First-principles data

Task: estimate the HSE06 result for a neutral vacant O site (site 3 of 3) in barium calcium hafnium oxide BaCaHf$_{2}$O$_{6}$ [Imm2, orthorhombic] (supercell size: 30 atoms, reference: pure elements) (remark: doubtful).
Answer: formation enthalpy 6.69 eV

Task: estimate the optB88-vdW result for a neutral Na-on-Rb antisite in F$_{5}$NaORb$_{2}$Zr [I4mm, tetragonal] (supercell size: 30 atoms, reference: pure elements) (remark: doubtful: it includes the strain energy of another functional's geometry).
Answer: formation enthalpy 0.82 eV

Q: What does HSE06 give for a neutral vacant La site in La-Pd-Cu compound La$_{2}$Pd$_{2}$Cu [Immm, orthorhombic] (supercell size: 40 atoms, reference: pure elements) (remark: doubtful: it includes the strain energy of another functional's geometry)?
A: The formation enthalpy is 1.66 eV.

Q: What does HSE06 give for a neutral vacant Y site (site 2 of 2) in La-Y-Al compound LaY$_{4}$Al$_{5}$ [P4/mmm, tetragonal] (supercell size: 40 atoms, reference: pure elements) (remark: doubtful: it includes the strain energy of another functional's geometry)?
A: The formation enthalpy is 2.07 eV.

Q: What does r²SCAN+SOC give for a neutral vacant Sb site in zirconium rhodium antimonide ZrRh$_{8}$Sb$_{2}$ [Immm, orthorhombic] (supercell size: 33 atoms, reference: pure elements)?
A: The formation enthalpy is 4.06 eV.

Task: estimate the LDA result for a neutral vacant Zn site (site 1 of 2) in ordered Mg$_{0.25}$Zn$_{0.75}$O [I4/mmm, tetragonal] (supercell size: 40 atoms, reference: pure elements) (remark: doubtful: it includes the strain energy of another functional's geometry).
Answer: formation enthalpy 3.91 eV

Q: What does PET-OMat-S (machine-learned potential) give for a neutral vacant Nb site (site 1 of 3) in Nb-Ru compound Nb$_{7}$Ru [I4/mmm, tetragonal] (32-atom supercell, Nb-rich conditions)?
A: The formation enthalpy is 2.28 eV.

Task: estimate the r2SCAN result for a neutral La vacancy (next to 3 Au and 10 Zn) in La2PtAuZn4 [Amm2] (32-atom cell, from the pure elements).
Answer: formation enthalpy 2.60 eV

Q: What does LDA give for a neutral Mg-on-In antisite in Mg-Cu-In compound MgCu$_{2}$In [P6$_{3}$/mmc, hexagonal] (supercell size: 32 atoms, reference: pure elements) (remark: doubtful: it includes the strain energy of another functional's geometry)?
A: The formation enthalpy is 0.20 eV.

Task: estimate the PBEsol result for a neutral vacant K site in potassium yttrium copper selenide K$_{2}$Y$_{4}$Cu$_{4}$Se$_{9}$ [C2/m, monoclinic] (supercell size: 38 atoms, reference: pure elements) (remark: doubtful: it relaxed to a cell whose proportions differ from the given one's by over 8%).
Answer: formation enthalpy 2.69 eV

Task: estimate the r2SCAN result for neutral interstitial C in Rh-Zn-Ga compound RhZn$_{2}$Ga [P6$_{3}$/mmc, hexagonal] (supercell size: 32 atoms, reference: pure elements) (remark: doubtful).
Answer: formation enthalpy 1.94 eV

Task: estimate the r2SCAN result for a neutral vacant vanadium site in scandium titanium vanadium oxide Sc$_{2}$TiVO$_{6}$ [R3, rhombohedral] (supercell size: 40 atoms, reference: pure elements) (remark: not the ground state).
Answer: formation enthalpy 2.35 eV

Task: estimate the GAM result for a neutral As-on-Mo antisite (site 1 of 2) in potassium molybdenum arsenide K$_{2}$Mo$_{3}$As$_{3}$ [P$\bar{6}$m2, hexagonal] (supercell size: 32 atoms, reference: pure elements) (remark: doubtful: it includes the strain energy of another functional's geometry).
Answer: formation enthalpy 1.19 eV

Task: estimate the PBEsol result for a neutral vacant Tl site in silver thallium iodide AgTlI$_{2}$ [I4/mcm, tetragonal] (supercell size: 32 atoms, reference: pure elements).
Answer: formation enthalpy 1.47 eV

Q: What does r²SCAN+SOC give for a neutral vacant Pt site in calcium platinum oxide CaPt$_{2}$O$_{4}$ [P4$_{2}$/mmc, tetragonal] (supercell size: 28 atoms, reference: pure elements) (remark: doubtful: it includes the strain energy of another functional's geometry)?
A: The formation enthalpy is 3.89 eV.

Task: estimate the PBEsol result for neutral interstitial B in Bi$_{3}$SbTe$_{4}$Y$_{8}$ [R$\bar{3}$m, rhombohedral] (supercell size: 32 atoms, reference: pure elements).
Answer: formation enthalpy 2.34 eV

Q: What does PET-OMat-S (machine-learned potential) give for a neutral Cr-on-Ru antisite in Cr-Ru compound Cr$_{2}$Ru [Fd$\bar{3}$m, cubic] (24-atom supercell, Cr-rich conditions)?
A: The formation enthalpy is 0.80 eV.

Task: estimate the SevenNet-l3i5 (machine-learned potential) result for a neutral Sn-on-Ag antisite (next to 2 Ag, 8 Pd and 2 Sn) in Pd-Ag-Sn compound Pd$_{6}$Ag$_{5}$Sn [P2/m, monoclinic] (supercell size: 24 atoms, reference: pure elements).
Answer: formation enthalpy -0.98 eV

Task: estimate the vdW-DF2 result for a neutral Ag-on-Rb antisite in rubidium scandium silver fluoride Rb$_{2}$ScAgF$_{6}$ [Fm$\bar{3}$m, cubic] (supercell size: 30 atoms, reference: pure elements) (remark: doubtful: the cell's symmetry or starting geometry may have kept it from a lower structure).
Answer: formation enthalpy 4.49 eV

Task: estimate the PET-OMAD-S (machine-learned potential) result for a neutral vacant Sc site in Sc-Zr-Pd compound Sc$_{2}$ZrPd [P4/mmm, tetragonal] (supercell size: 32 atoms, reference: pure elements).
Answer: formation enthalpy 2.26 eV

Task: estimate the r²SCAN+rVV10 result for a neutral H interstitial in Hf3SnSe8 [P2/m] (24-atom cell, from the pure elements) (remark: doubtful: it includes the strain energy of another functional's geometry).
Answer: formation enthalpy 0.47 eV

Q: What does PBEsol give for a neutral Si vacancy (site 2 of 2) in ZrTiPt2Si2 [P-4m2] (48-atom cell, from the pure elements)?
A: The formation enthalpy is 4.15 eV.

Task: estimate the PET-OMat-S (machine-learned potential) result for a neutral Ga-on-Pt antisite (next to 4 Hf and 8 Pt) in Hf-Pt-Ga compound HfPt$_{6}$Ga [P4/mmm, tetragonal] (supercell size: 32 atoms, reference: pure elements).
Answer: formation enthalpy 0.46 eV

Q: What does PET-OMat-S (machine-learned potential) give for a neutral vacant Zr site (11-fold site) in zirconium aluminum phosphide Zr$_{6}$Al$_{2}$P [P$\bar{6}$2m, hexagonal] (supercell size: 27 atoms, reference: pure elements)?
A: The formation enthalpy is 3.03 eV.

Q: What does MACE-MPA-0 (machine-learned potential) give for a neutral Cu-on-Ga antisite in copper gallium aluminum oxide Cu$_{2}$GaAlO$_{4}$ [Pmma, orthorhombic] (supercell size: 32 atoms, reference: pure elements)?
A: The formation enthalpy is 3.28 eV.

Task: estimate the r²SCAN+D3(BJ)-ATM result for a neutral vacant Hf site (14-fold site) in hafnium indium nitride Hf$_{3}$InN [Cmcm, orthorhombic] (supercell size: 30 atoms, reference: pure elements) (remark: doubtful: it includes the strain energy of another functional's geometry).
Answer: formation enthalpy 2.69 eV

Q: What does PET-OMat-S (machine-learned potential) give for a neutral Te-on-Se antisite (site 2 of 4) in Mo$_{3}$Se$_{4}$TaTe$_{4}$ [P1, triclinic] (supercell size: 24 atoms, reference: pure elements) (remark: doubtful: it includes the strain energy of another functional's geometry)?
A: The formation enthalpy is 0.90 eV.

Task: estimate the SevenNet-0 (machine-learned potential) result for a neutral Ar interstitial in La3Te4 [I-43d] (28-atom cell, Te-rich).
Answer: formation enthalpy 1.42 eV

Q: What does HSE06+D3(BJ) give for a neutral vacant Ta site (site 1 of 2) in platinum tin tantalum selenide PtSnTa$_{2}$Se$_{8}$ [P3m1, trigonal] (supercell size: 36 atoms, reference: pure elements) (remark: doubtful: it includes the strain energy of another functional's geometry)?
A: The formation enthalpy is 3.84 eV.

Q: What does mBEEF give for a neutral Ga interstitial in In2Ga3As5 [Cm] (30-atom cell, from the pure elements) (remark: doubtful: it includes the strain energy of another functional's geometry)?
A: The formation enthalpy is 2.83 eV.

Task: estimate the PBEsol result for a neutral vacant Mg site (site 1 of 2) in ordered Mg$_{0.75}$Zn$_{0.25}$O [C2/c, monoclinic] (supercell size: 32 atoms, reference: pure elements).
Answer: formation enthalpy 8.01 eV

Q: What does PET-MAD-S 1.6 (machine-learned potential) give for a neutral vacant Bi site in Ba-Ag-Bi compound BaAgBi [P$\bar{6}$m2, hexagonal] (supercell size: 24 atoms, reference: pure elements)?
A: The formation enthalpy is 2.88 eV.